Simulation summary

1. orthorhombic CaYPdCu intermetallic (space group Amm2): r2SCAN magnitude of CQ(Cu) 16.9 MHz, highest ν_NQR(Cu) 8.90 MHz
2. monoclinic sodium lead hafnium sulfide Na2Pb3HfS6 (space group C2/m): r2SCAN magnitude of CQ(Hf) 1017 MHz, highest ν_NQR(Hf) 218 MHz
3. hexagonal Ti4BiN2S (space group P-6m2): r2SCAN magnitude of CQ(N) 0.130 MHz, highest ν_NQR(N) 0.098 MHz, EFG tensor eigenvalue Vzz for S 2.61 ×10²¹ V/m², (Vxx − Vyy)/Vzz at the S site 0.00, magnitude of CQ(S) 4.39 MHz, highest ν_NQR(S) 2.19 MHz
4. RhGaAl4 (space group I41/amd): r2SCAN magnitude of CQ(Al) 7.46 MHz, highest ν_NQR(Al) 2.04 MHz
5. KTaWO6 (space group Ima2): r2SCAN magnitude of CQ(Ta) 753 MHz, highest ν_NQR(Ta) 157 MHz, EFG tensor eigenvalue Vzz for W 36.7 ×10²¹ V/m², (Vxx − Vyy)/Vzz at the W site 0.06
6. CaPdGe3 (space group P2/m): r2SCAN magnitude of CQ(Pd) 106 MHz, highest ν_NQR(Pd) 31.7 MHz
7. monoclinic BaN3Br (space group P2_1/m): r2SCAN magnitude of CQ(Br) 32.1 MHz, highest ν_NQR(Br) 16.7 MHz
8. rhombohedral Ca2Ni3Sn intermetallic (space group R-3m): r2SCAN magnitude of CQ(Ni) 5.67 MHz, highest ν_NQR(Ni) 3.26 MHz, EFG tensor eigenvalue Vzz for Sn 0.62 ×10²¹ V/m², (Vxx − Vyy)/Vzz at the Sn site 0.00
9. hexagonal scandium titanium boride Sc2TiB6 (space group P6/mmm): r2SCAN magnitude of CQ(Ti) 16.5 MHz, highest ν_NQR(Ti) 3.53 MHz, EFG tensor eigenvalue Vzz for B 0.50 ×10²¹ V/m², (Vxx − Vyy)/Vzz at the B site 0.90, magnitude of CQ(B) 0.492 MHz, highest ν_NQR(B) 0.277 MHz
10. tetragonal BaPdPtGa2 intermetallic (space group P4/nmm): r2SCAN magnitude of CQ(Pd) 157 MHz, highest ν_NQR(Pd) 47.1 MHz
11. ScSBr (space group Pmmn): r²SCAN+rVV10 magnitude of CQ(S) 2.07 MHz, highest ν_NQR(S) 1.10 MHz, EFG tensor eigenvalue Vzz for Br -10.7 ×10²¹ V/m², (Vxx − Vyy)/Vzz at the Br site 0.21, magnitude of CQ(Br) 79.9 MHz, highest ν_NQR(Br) 40.2 MHz
12. orthorhombic Ba2Rh3Bi4 intermetallic (space group Fmmm): r²SCAN+rVV10 magnitude of CQ(Bi) 437 MHz, highest ν_NQR(Bi) 72.6 MHz
13. orthorhombic ScAuGa2 intermetallic (space group Cmcm): r2SCAN magnitude of CQ(Ga) 8.76 MHz, highest ν_NQR(Ga) 4.50 MHz
14. rhombohedral scandium vanadium oxide ScVO3 (space group R-3): r²SCAN+U magnitude of CQ(V) 10.4 MHz, highest ν_NQR(V) 2.22 MHz, EFG tensor eigenvalue Vzz for O -3.18 ×10²¹ V/m², (Vxx − Vyy)/Vzz at the O site 0.32, magnitude of CQ(O) 1.97 MHz, highest ν_NQR(O) 0.578 MHz
15. rhombohedral indium uranium chloride InUCl6 (space group R-3): r²SCAN+U magnitude of CQ(Cl) 11.9 MHz, highest ν_NQR(Cl) 6.09 MHz
16. tetragonal Mg2NiPd9 intermetallic (space group P4/mmm): r2SCAN magnitude of CQ(Ni) 24.4 MHz, highest ν_NQR(Ni) 12.2 MHz